{"formula": "Sc2Al3Si2", "sg": "C2/m, monoclinic", "xc": "DFT-r2SCAN", "unscreened plasma energy of the conduction electrons [eV]": 4.41, "lowest principal unscreened plasma frequency [eV]": 4.04, "energy of the lowest plasmon mode [eV]": 16.28, "percentage of solar radiation absorbed by an opaque slab [%]": 42, "T_vis of a 10 nm film [%]": 17, "spectral width of the hyperbolic regime [eV]": 0.00}
{"formula": "La2BiNF", "sg": "I-4m2, tetragonal", "xc": "DFT-r2SCAN", "average interband dielectric loss factor ε″ over the 800–2500 nm band": 1.1}
{"formula": "Ag7Hf6F31", "sg": "R-3, rhombohedral", "xc": "r2SCAN + SOC", "valence-band spin-splitting energy [meV]": 0.00, "valence-band spin-splitting coefficient α [eV Å]": 0.00, "conduction-band spin splitting Δc [meV]": 0.00, "k-linear conduction-band spin-splitting coefficient [eV Å]": 0.00}
{"formula": "La2IrPdGe4", "sg": "Amm2", "xc": "DFT-r2SCAN", "remark": "metallic, and in good metals electrons carry most of the heat", "B/G ratio": 2.47, "compressional wave velocity [km s⁻¹]": 4.34, "transverse sound velocity [km s⁻¹]": 2.22, "average sound speed v_avg [km s⁻¹]": 2.49, "Debye temperature [K]": 269, "minimum lattice contribution to the thermal conductivity [W m⁻¹ K⁻¹]": 0.64}
{"formula": "Rb3LiSi4", "sg": "Pnma", "xc": "DFT-r2SCAN", "electron effective mass along c [m_0]": 0.38, "effective electron mass in the a direction [m_0]": 0.50, "effective mass of electrons along the crystallographic b axis [m_0]": 1.0}
{"formula": "Ba2AuGaP", "sg": "P2_1/m, monoclinic", "xc": "r2SCAN+rVV10", "Drude plasma energy ħΩ_p [eV]": 2.24, "r.m.s. Fermi speed [×10⁵ m/s]": 3.78, "product of resistivity and mean free path [×10⁻¹⁶ Ω m²]": 42.6, "minimum plasma frequency [eV]": 1.47, "largest intraband plasma frequency [eV]": 3.08, "ρλ product along the best axis [×10⁻¹⁶ Ω m²]": 26.9}
{"formula": "PbMnO(BO3)", "sg": "Pnma", "xc": "r2SCAN+U", "⟨μ_spin(Mn)⟩ including induced moments [μ_B]": 4}
{"formula": "Zn2Te3O7(TeO3)", "sg": "Pnma, orthorhombic", "xc": "DFT-r2SCAN", "number of 2p electrons per oxygen atom in filled states": 5.1, "centroid of the occupied O 2p PDOS (E_VBM = 0) [eV]": -3.06}